Computed values

PBEsol run on NaZnSb, (100) film, about 11 Å thick, with K for the outermost Na finished: mean distance to the nearest neighbour = 2.853 Å, height between the outermost atoms = 9.727 Å, distance from a replaced site to the nearest atom of the rest of the film = 3.493 Å
PBEsol run on antifluorite K2PtCl6 [Fm-3m], (110) surface, 13.7 Å film finished: mean distance to the nearest neighbour = 2.530 Å, distance between the film's outermost nuclei = 13.39 Å, shortest distance between two atoms = 2.308 Å
PBE run on Zn5S2Se3 [I-4m2, No. 119], (100) facet, 4.0 Å thick film finished: mean distance to the nearest neighbour = 2.326 Å, distance between the film's outermost nuclei = 3.735 Å, shortest distance between two atoms = 2.261 Å
PBEsol run on Pt2GeCO2 [Pc, No. 7], (010) facet, 16.2 Å thick film finished: mean distance to the nearest neighbour = 1.689 Å, distance between the film's outermost nuclei = 16.10 Å, shortest distance between two atoms = 1.213 Å